Computed values

fluorite NpO2; HSE06; largest local magnetic moment (spin contribution) 2.667 μB
AlMg7 (I4/mmm), neutral V_{Mg} (next to 12 Mg), 40-atom host supercell, Al-rich regime; PET-OMat-S (machine-learned potential); defect formation enthalpy ΔHf 0.73 eV
Cu2Mg2Ca3P4 (P-3m1), neutral Ca_{Mg}, 33-atom simulation cell, with respect to the elemental phases; PBEsol+D3 (remark: doubtful: it includes the strain energy of another functional's geometry); defect formation enthalpy ΔHf -0.09 eV
InBi3Se6(100) slab (Cmc21), 11.5-Å-thick slab; HSE12s; calculated direct band gap 2.221 eV
AlZnAgSc (F-43m), Sn_{Al}, 1 out of 8; HSE06; mean density of states in a window of roughly ±0.4 eV centred on EF 0.290 states/eV per atom
InBi3S6(010) slab (P21/m), 4.0-Å-thick slab; r2SCAN; electron affinity (EA) 4.04 eV
Zr7C3N4 (Cm), neutral V_{C} (site 2 of 3), 42-atom simulation cell, with respect to the elemental phases; SOGGA (remark: doubtful: it includes the strain energy of another functional's geometry); defect formation enthalpy ΔHf 1.52 eV
Al5InN5P (Cm), neutral V_{N} (site 4 of 5), 36-atom simulation cell, with respect to the elemental phases; LDA (remark: doubtful: it includes the strain energy of another functional's geometry); defect formation enthalpy ΔHf 2.99 eV